Q: What does HISS give for YGaH6 [R-3m, rhombohedral] ((0001) in-plane biaxial strain of -1%) (remark: without LO-TO splitting)?
A: The maximum zone-center phonon frequency (no LO-TO splitting) is 1752 1/cm.

Task: estimate the optB88-vdW result for RuRhZnSn [F-43m, cubic].
Answer: density of states within about 0.2 eV of the Fermi energy 0.339 states/eV per atom and Fermi-surface average of v_F 6.829 10⁵ m/s

Q: What does AM05 give for Ba2Zn2Sb2O [P63/mmc, hexagonal]?
A: The hole effective mass m_h* harmonically averaged over directions is 0.108 mₑ.

Q: What does PBEsol give for BaPtZn2 [R-3m, rhombohedral] (remark: without LO-TO splitting)?
A: The maximum zone-center phonon frequency (no LO-TO splitting) is 188 1/cm.

Task: estimate the PBEsol result for Rb5NaO2Te [P4/mmm, tetragonal].
Answer: average volume per atom 35 Å³ per atom

Task: estimate the r²SCAN result for CaBi2O6 [P-31m, trigonal] (at the lattice parameters of SrBi2O6).
Answer: average nearest-neighbor distance 2.179 Å and Ca-site bond length averaged over the 6 nearest neighbours 2.526 Å

Q: What does rMS-RPBEl give for Sr5EuMg2Ag4 [I4/mmm, tetragonal]?
A: The density of states within about 0.4 eV of the Fermi energy is 1.152 states/eV per atom, the spin polarization near E_F is 34.92 % and the largest local spin magnetic moment μ_spin is 6.640 Bohr magnetons.

Task: estimate the PBEsol result for ordered Hg0.8Zn0.2Se0.4Te0.6 [R3m, rhombohedral] ((11-20) in-plane biaxial strain of -2%) (remark: without LO-TO splitting).
Answer: maximum zone-center phonon frequency (no LO-TO splitting) 181 1/cm

Task: estimate the HISS result for A15 vanadium-gallium (remark: without LO-TO splitting).
Answer: maximum zone-center phonon frequency (no LO-TO splitting) 285 1/cm

Task: estimate the LDA result for Sc2AlSi2 [P4/mbm, tetragonal] (remark: doubtful).
Answer: density of states within about 0.2 eV of the Fermi energy 0.329 states/eV per atom

Task: estimate the r²SCAN result for ZrV2N3 [P4/mmm, tetragonal] (at the lattice parameters of ZrTi2N3).
Answer: magnetization M 0.6 μ_B/atom

Q: What does HSE06 give for LiTaOsGe [F-43m] (on the lattice of LiTaOsSi)?
A: The computed energy band gap is 1.2 eV.

Task: estimate the r²SCAN result for ordered Mg4.5Cd0.5In [P-3m1, trigonal].
Answer: density of states within about 0.4 eV of the Fermi energy 0.388 states/eV per atom

Q: What does PET-OMAD-S+D3(BJ) (machine-learned potential) give for HfSeS [P-3m1] (4 + 4 superlattice)?
A: The orientation-averaged phonon thermal conductivity at 300 K is 7.502 W/(m K), the lattice thermal conductivity κ_⊥ (normal to c) at 300 K is 10.20 W/(m K), the c-axis lattice thermal conductivity at 300 K is 2.098 W/(m K) and the directionally averaged lattice thermal conductivity at 300 K without isotope scattering is 7.612 W/(m K).

Q: What does AM05 give for CsCdCl2Br [P4/mmm, tetragonal] (remark: doubtful)?
A: The ε_∞ (isotropic average) is 3.739, the n_∞ (orientational average) is 1.934 and the linear birefringence (e-ray index minus o-ray index) is 0.064.

Task: estimate the DSH result for SrBiAsO6 [P312, trigonal] ((0001) biaxial strain, ε_∥ = +2.4%, ε_⊥ = 0).
Answer: computed energy band gap 4.3 eV